First-principles data

Compound	Functional	I-H separation at the saddle point for the dissociating bond [Å]	d(H–O) at the transition state for the incipient bond [Å]	Magnitude of the TS imaginary frequency with the slab atoms held fixed [cm⁻¹]	net atomic Bader charges summed over the adsorbate in the transition state [e]	Zero-point energy contribution to the forward activation barrier [eV]
the reaction HI* + O* → OH* + I* on Si-terminated IrSi(011) (axes b < a < c)	rev-vdW-DF2	1.64	3.63	119	-1.16	-0.01